Computed values

Fe4Co (space group C2/c), (001) surface, 6.6 Å film; revPBE (remark: doubtful); work function: 4.04 eV
α-Si3N4 (space group P31c), neutral Si interstitial, 28-atom cell, N-rich; LAK (remark: doubtful: it includes the strain energy of another functional's geometry); formation energy: 9.89 eV
trigonal Te (space group P3121), (0001) surface, 5.9 Å film; GGA-PBEsol (remark: doubtful: it includes the strain energy of another functional's geometry); surface energy: 0.26 J/m²
Ir3Pt intermetallic (space group Pmmn, no. 59); GGA-PBE; density of states within about 0.2 eV of the Fermi level: 1.046 states/eV per atom
Cs2HgGeCl6 (space group Amm2, no. 38), neutral interstitial Cs, 30-atom simulation cell; PBE+D3(BJ); density of states within about 0.4 eV of the Fermi level: 0.054 states/eV per atom
GeBiSbTe4 (space group R3m), Ga substituting for Ge, 1 in 4; r2SCAN+rVV10 (remark: doubtful: it includes the strain energy of another functional's geometry); substitution energy: -0.23 eV
CsCl-type MgSc, neutral Mg vacancy defect, 32-atom simulation cell; r²SCAN; mean outward shift of the defect site's first shell of neighbours: -0.087 Å; largest shift of a host atom: 0.087 Å
K2PtF6 (potassium platinum fluoride) (space group P-3m1, no. 164), (10-10)-oriented surface, 10.2 Å thick film; GGA-PBE; mean distance to the nearest neighbour: 2.147 Å; distance between the film's outermost nuclei: 8.432 Å; shortest distance between two atoms: 1.952 Å
CrF2 (chromium fluoride) (space group P21/c, no. 14), (001)-oriented surface, 11.8 Å thick film; RPBE (remark: doubtful: it includes the strain energy of another functional's geometry); surface energy: 0.61 J/m²
SnPtS4 (tin platinum sulfide) (space group P2/m, no. 10), 2D slab, number of layers: 2; HSE06@PBE; electron affinity: 4.67 eV
FeNbO4 (space group F222), Mg substituting for Fe, 1 in 6; PBE+U; net spin moment of the cell: 4 μB; largest spin moment on one atom: 4.142 μB
SrF2, (111) film, about 10 Å thick, with H for the outermost F; r²SCAN; ionization energy: 5.88 eV